DFT results

Within HSE06 + SOC, holes in LiHC2O2 in P-1 is found to have a largest ratio of power factor to scattering time at 300 K of 18 ×10¹⁰ W/(m K² s), a largest ratio of power factor to scattering time at 600 K of 26 ×10¹⁰ W/(m K² s) and a largest ratio of power factor to scattering time at 900 K of 29 ×10¹⁰ W/(m K² s).
Within r2SCAN + SOC, electrons in WMo2Te2Se4 in P3m1 (remark: The undoped crystal's own electrons and holes change the coefficient by 10 μV/K or more up to 10¹⁸ per cm³ at 600 K and up to 10¹⁹ at 900 K, and the second set's often at heavier doping and lower temperature too. Those values hang on the gap, and on giving electrons and holes the same relaxation time. r2SCAN usually makes a gap too narrow. HSE06 gives these bands a gap of 0.69 eV) is found to have a (PF/τ)_max (300 K, abs(S) ≥ 100 μV/K) of 5.2 ×10¹⁰ W/(m K² s) and a (PF/τ)_max (600 K, abs(S) ≥ 100 μV/K) of 16 ×10¹⁰ W/(m K² s).
Hole carriers in As1 Ca1 N1 Sr2 in Imma, #74 was studied in HSE06 + SOC, where its largest ratio of power factor to scattering time at 300 K equals 6.0 ×10¹⁰ W/(m K² s), its largest ratio of power factor to scattering time at 600 K equals 22 ×10¹⁰ W/(m K² s) and its largest ratio of power factor to scattering time at 900 K equals 41 ×10¹⁰ W/(m K² s).
Within r2SCAN + SOC, hole carriers in As3 In1 Zn4 in R-3m, #166 (remark: The undoped crystal's own electrons and holes change the coefficient by 10 μV/K or more up to 10²¹ per cm³ at 300 K, up to 10²¹ at 600 K and up to 10²¹ at 900 K, and the second set's often at heavier doping and lower temperature too. Those values, of which some even have their sign reversed, hang on the overlap, and on giving electrons and holes the same relaxation time. r2SCAN can close a real gap. HSE06 gives these bands no gap) is found to have a largest ratio of power factor to scattering time at 600 K of 0.024 ×10¹⁰ W/(m K² s) and a largest ratio of power factor to scattering time at 900 K of 0.076 ×10¹⁰ W/(m K² s).
Within r2SCAN + SOC, hole carriers in Ba5 Nb2 O11 in C2/c, #15 is found to have a largest ratio of power factor to scattering time at 300 K of 5.3 ×10¹⁰ W/(m K² s), a largest ratio of power factor to scattering time at 600 K of 6.7 ×10¹⁰ W/(m K² s) and a largest ratio of power factor to scattering time at 900 K of 5.9 ×10¹⁰ W/(m K² s).
Within r2SCAN + SOC, hole carriers in Ag2 Ge1 In2 Se6 in Cc, #9 (remark: The undoped crystal's own electrons and holes change the coefficient by 10 μV/K or more up to 10¹⁹ per cm³ at 900 K, and the second set's often at heavier doping and lower temperature too. Those values, of which some even have their sign reversed, hang on the gap, and on giving electrons and holes the same relaxation time. r2SCAN usually makes a gap too narrow. HSE06 gives these bands a gap of 1.34 eV) is found to have a largest ratio of power factor to scattering time at 300 K of 6.0 ×10¹⁰ W/(m K² s), a largest ratio of power factor to scattering time at 600 K of 15 ×10¹⁰ W/(m K² s) and a largest ratio of power factor to scattering time at 900 K of 23 ×10¹⁰ W/(m K² s).
Electrons in Bi4In2S9 in P-3c1 was studied in HSE06 + SOC, where its largest ratio of power factor to scattering time at 300 K equals 5.0 ×10¹⁰ W/(m K² s), its largest ratio of power factor to scattering time at 600 K equals 11 ×10¹⁰ W/(m K² s) and its largest ratio of power factor to scattering time at 900 K equals 15 ×10¹⁰ W/(m K² s).
Electrons in LaAuSb2 in P4/nmm was studied in r2SCAN + SOC (remark: The undoped crystal's own electrons and holes change the coefficient by 10 μV/K or more up to 10²¹ per cm³ at 300 K, up to 10²¹ at 600 K and up to 10²¹ at 900 K, and the second set's often at heavier doping and lower temperature too. Those values hang on the overlap, and on giving electrons and holes the same relaxation time. r2SCAN can close a real gap. HSE06 gives these bands no gap), where its largest ratio of power factor to scattering time at 300 K equals 5.4 ×10¹⁰ W/(m K² s), its largest ratio of power factor to scattering time at 600 K equals 15 ×10¹⁰ W/(m K² s) and its largest ratio of power factor to scattering time at 900 K equals 20 ×10¹⁰ W/(m K² s).